Formula & Symmetry & System & Functional & ΔE vs. P-43m order [meV atom⁻¹] \\
\hline
Al3InN4 & Amm2 & Ima2 order & DFT-PBE & 22.43 \\